* Si(100)-(2×1), with one H on each dimer atom, band of the symmetric C-H stretch of CH3 bonded to N (3 modes per cell) at the reacting site after the step Si-H* + Hf(NEtMe)4 → Si-Hf(NEtMe)3* + HNEtMe, 1.2 nm² cell: PBEsol (remark: not checked against measurements; the product may have lower forms) IR intensity per cell with the field normal to the surface 8.4 km/mol